Computed values

- SnF4 in I4/mmm: PBE+D3(BJ) unit cell dimension a 4.141 Å, lattice parameter c 8.052 Å, mass density 4.684 g/cm3, average nearest-neighbour interatomic distance 1.974 Å [observed: a = 4.048, c = 7.93 Å (SnF4 type), density = 4.78 g/cm³ (tetragonal, 298 K)]
- TiSiO4 in Cmmm, +0.8% isotropic strain within the (010) plane: GGA-PBE volume 9.5 Å^3/atom
- AgFeF4 in Cmmm: GGA-PBEsol unit cell dimension a 7.307 Å, lattice constant b 7.402 Å, lattice parameter c 3.126 Å, mass density 4.709 g/cm3, average nearest-neighbour interatomic distance 2.008 Å, distance from iron to the closest atom in its first coordination shell 1.887 Å
- AuCoSe2 in R3m: revPBE volume 22.2 Å^3/atom
- WTiO4 in Cmmm, (010)-plane biaxial strain: +2%, cell clamped out of plane: r²SCAN (remark: doubtful: it includes the strain energy of another functional's geometry) strain energy per atom 32.15 meV atom⁻¹
- tridymite-type AlPO4 in P63mc, +1.2% isotropic strain within the (0001) plane: GGA-PBE CBM effective mass 0.59 m0
- wurtzite AlSb in P63mc: HSE06@PBE calculated VBM–CBM gap 1.58 eV [observed: AlSb (F-43m): band gap = 1.58 eV (indirect)]
- Au2CuIn3Sn6 in P3m1, -0.8% biaxial strain in the (0001) plane: GGA-PBEsol volume 24.2 Å^3/atom
- Cs3Cl2Br in Immm, -1.2% uniaxial strain along [100]: vdW-DF-cx (remark: doubtful) m_h* (harmonic average over directions) 1.664 m0
- ordered Zr0.5Ti0.5O2 in Pmmm, uniaxially strained by +2% along [001], zero transverse strain: PET-MAD-S 1.6 (machine-learned potential) strain energy per atom 6.196 meV atom⁻¹, longitudinal stress in uniaxial tension (+) or compression (−) 8.291 GPa
- La2FeAlO6 in P4/mmm, at 12 GPa: LDA calculated VBM–CBM gap 0.00 eV
- BiCl3, two-dimensional (2D) nanosheet, biaxial in-plane strain ε = +2.4%: HSE06@PBE ionization potential (IP) 8.32 eV